r2SCAN run on Ti3Ta2Al2C3 (No. 160), Sn_Al defect (next to 6 Al, 3 Ta and 3 Ti), 1 of 8 replaced finished: a-axis lattice constant = 3.088 Å, c lattice constant = 48.89 Å, average nearest-neighbor distance at the 12-coordinate dopant site = 2.992 Å, lattice volume change on a per-atom basis = 0.672 %
r2SCAN+SOC run on Zr5AlSb3 (P63/mcm), neutral Sb-on-Al antisite, 36-atom cell finished: electronic density of states near the Fermi level (within about 0.4 eV) = 0.439 states/eV per atom
OFR2 run on V7Cr (No. 139) (remark: doubtful: it includes the strain energy of another functional's geometry) finished: heat of formation = -0.01 eV atom⁻¹
PET-OMat-S (machine-learned potential) run on NiPt3Ag2Cu2Al8 (Fmm2) finished: bulk modulus = 119 GPa
r2SCAN+SOC run on YScSe2 (11-20) (No. 160), 9.6 Å slab (remark: doubtful: it includes the strain energy of another functional's geometry) finished: surface energy γ = 1.01 J/m²
HISS run on CaMg2S3 (010) (No. 71), 5.4 Å slab finished: E_vac − E_VBM = 6.29 eV
r2SCAN-L run on Ga2BAs2Sb (No. 44) finished: average electron effective mass = 0.18 m_e
PBEsol run on Ca2Mg3Ag (10-10) (No. 194), 10.5 Å slab finished: electronic density of states near the Fermi level (within about 0.2 eV) = 0.771 states/eV per atom
r2SCAN run on stannite copper cadmium tin selenide, W_Cu defect, 1 of 8 replaced finished: ΔE_sub = 3.38 eV
revTPSS run on B4P2AsSb (No. 8), S_As defect, 1 of 4 replaced (remark: doubtful: it includes the strain energy of another functional's geometry) finished: ΔE_sub = 1.15 eV
PBEsol run on CeAgSi2 (100) (No. 63), 8.3 Å slab finished: total magnetic moment per atom = 0.23 μB/atom
HSE06 run on Ca6HfSe6S2 (No. 139) finished: reciprocal of the direction-averaged inverse hole effective mass = 0.535 m_e, mixing energy relative to Ca6HfS8 and Ca6HfSe8 in the Fm-3m structure = 8.192 meV/atom
HSE06 run on Sr3Au2Sn (110) (No. 123), 8.0 Å slab (remark: doubtful) finished: electronic density of states near the Fermi level (within about 0.2 eV) = 0.354 states/eV per atom
PET-OMat-S (machine-learned potential) run on Cs2RuCl2Br4 (No. 139), H_i[0] defect, 36-atom supercell, elemental reference states finished: E_f = 0.29 eV
PBEsol run on NbW6Mo5 (No. 71) finished: elastic-constant Debye temperature TD = 406.7 K
TASK run on Sc2C3N6 (R32) finished: average electron effective mass = 0.99 m_e
r2SCAN+D4 run on Han purple (BaCuSi2O6) (No. 139), Cu_Si[0] defect, 40-atom supercell, elemental reference states finished: E_f = 8.99 eV
evGW0@r2SCAN run on TiSnS4 (P2221), neutral Ti vacancy, 24-atom cell finished: calculated largest Eg near the Fermi energy = 1.591 eV, calculated electronic gap between occupied and empty levels = 1.591 eV
DD-PBE0 run on Sr3ScRhO6 (No. 167), Ag_Sr defect, 1 of 12 replaced (remark: doubtful: the run may have ended in a false, metastable or unconverged electronic or spin state) finished: calculated largest Eg near the Fermi energy = 3.444 eV, calculated electronic gap between occupied and empty levels = 0.000 eV
HSE06 run on Li4OsH6 (R-3c), Ir substituting for Os, 1 in 4 (remark: doubtful: it includes the strain energy of another functional's geometry) finished: ΔE_sub = 0.74 eV
MACE-MPA-0 (machine-learned potential) run on La2YAlO6 (No. 14) finished: G_VRH = 70.58 GPa, VRH Young's modulus = 184.0 GPa, highest Γ-point phonon frequency of the simulation cell = 628.5 cm-1, mixing energy relative to LaYO3 and LaAlO3 in the Pnma structure = 62.56 meV/atom, isotropic Poisson ratio (VRH) = 0.304, longitudinal acoustic velocity (polycrystalline average) = 6.392 km/s
PBEsol run on Zr3NiCu2Al3 (No. 189) finished: elastic stiffness c33 = 195.8 GPa, elastic stiffness c44 = 110.8 GPa, isotropic Poisson ratio (VRH) = 0.265, longitudinal acoustic velocity (polycrystalline average) = 6.202 km/s, aggregate shear-wave velocity VS = 3.508 km/s, elastic-constant Debye temperature TD = 461.3 K
HSE06 run on Cs2SnBr4I2 (No. 139) finished: a-axis lattice constant = 8.173 Å, c lattice constant = 11.22 Å, ρ = 4.246 g/cm³, nearest-neighbor distance averaged over all atoms = 2.990 Å, mean nearest-neighbour distance of Br = 2.634 Å
r2SCAN run on tristrontium silicate (Sr3SiO5) (No. 130), Ga_Si defect, 1 of 4 replaced finished: total spin moment ms of the cell = 1 Bohr magnetons, maximum local spin moment = 0.226 Bohr magnetons